Relaxed structures from a DFT study of the reaction SiH3Cl* → SiH2Cl* + H* on Si-terminated PtSi(011) (axes b < a < c) precovered with 6.3 Cl per nm²

They can include metastable forms and reference structures, such as a clean host or a free molecule. Learned potentials proposed many of the starting structures, and made any amorphous part.

A slab (Cl10Pt48Si48), relaxed in rev-vdW-DF2 with the first 48 atoms held:
106
Lattice="13.2958 0 0 -5.9615 11.8844 0 0 0 25" pbc="T T F"
Si 6.135 1.099 6
Si 12.101 1.52 6
Si 1.321 4.07 6
Si 7.286 4.491 6
Si -3.494 7.041 6
Si 2.472 7.462 6
Si 4.988 10.012 6
Si -2.342 10.433 6
Pt 3.877 0.831 6.859
Pt 8.06 2.352 6.859
Pt -0.938 3.802 6.859
Pt 3.245 5.323 6.859
Pt 7.544 6.773 6.859
Pt -1.569 8.294 6.859
Pt 2.729 9.744 6.859
Pt 6.912 11.265 6.859
Pt 10.164 0.376 7.21
Pt 1.167 1.826 7.21
Pt 5.35 3.347 7.21
Pt 9.648 4.797 7.21
Pt 0.535 6.318 7.21
Pt 4.834 7.768 7.21
Pt -4.279 9.289 7.21
Pt 0.019 10.739 7.21
Si 7.906 0.108 8.069
Si 10.422 2.658 8.069
Si 3.091 3.079 8.069
Si 5.607 5.629 8.069
Si -1.723 6.051 8.069
Si 0.793 8.601 8.069
Si 6.758 9.022 8.069
Si -4.021 11.572 8.069
Si 4.608 0.151 9.099
Si 7.124 2.701 9.099
Si -0.206 3.122 9.099
Si 2.31 5.672 9.099
Si 8.275 6.093 9.099
Si -2.505 8.643 9.099
Si 3.461 9.065 9.099
Si 5.977 11.615 9.099
Pt 0.567 0.984 9.958
Pt 4.866 2.433 9.958
Pt 9.049 3.955 9.958
Pt 0.051 5.405 9.958
Pt 4.234 6.926 9.958
Pt 8.533 8.376 9.958
Pt -0.58 9.897 9.958
Pt 3.719 11.347 9.958
Pt 6.958 0.466 10.264
Pt 11.175 1.96 10.299
Pt 2.137 3.456 10.284
Pt 6.359 4.938 10.262
Pt -2.693 6.412 10.264
Pt 1.544 7.914 10.279
Pt 5.798 9.369 10.3
Pt -3.267 10.869 10.27
Si 2.854 1.301 11.077
Si 8.934 1.638 11.104
Si -1.953 4.273 11.089
Si 4.11 4.649 11.133
Si 6.517 7.225 11.102
Si -0.702 7.593 11.082
Si 1.737 10.21 11.122
Si 7.791 10.56 11.083
Si 5.518 1.567 12.235
Si 3.197 7.177 12.236
Si 4.393 10.533 12.228
Si -0.443 1.228 12.282
Si 8.034 4.191 12.262
Si 0.738 4.615 12.295
Si 9.203 7.563 12.299
Si -1.655 10.102 12.277
Pt 5.658 3.836 12.893
Pt 0.332 11.23 12.894
Pt 10.041 5.355 13.041
Pt 10.514 0.931 13.121
Pt 1.547 2.421 13.074
Pt 0.886 6.927 13.059
Pt 5.161 8.309 13.125
Pt -3.968 9.878 13.059
Pt 3.544 0.419 13.164
Pt 7.863 1.936 13.165
Pt -1.217 3.399 13.178
Pt 7.261 6.399 13.161
Pt -1.796 7.829 13.174
Pt 6.681 10.828 13.164
Pt 3.043 4.935 13.278
Pt 2.472 9.405 13.273
Si 1.292 0.175 14.113
Si 3.807 2.748 14.094
Si 9.81 3.121 14.107
Si -0.998 5.695 14.113
Si 7.432 8.674 14.117
Si 0.179 9.092 14.104
Si 4.504 6.441 14.516
Si 3.152 11.409 14.499
Cl 7.534 0.6 15.536
Cl 6.191 5.514 15.529
Cl 0.873 0.396 16.121
Cl 4.248 2.411 16.089
Cl 9.469 3.421 16.124
Cl -0.617 5.44 16.124
Cl 7.804 8.525 16.141
Cl -0.28 9.323 16.105
Cl 3.426 7.063 16.181
Cl 4.253 10.782 16.152
